Calculated properties

| Compound | System | Method | QTAIM charge of the Y atom [e] | Distance the Y atom is displaced outwards [Å] | Shortest surface bond of the Y atom [Å] | no. of Y-surface bonds left |
|---|---|---|---|---|---|---|
| YF3(010) | top Y atom (originally bonded to 8 F) carrying 1 I (the surface has 1 F fewer), 1.66 nm² cell | r2SCAN+rVV10 | 2.38 | -0.01 | 2.22 | 7 |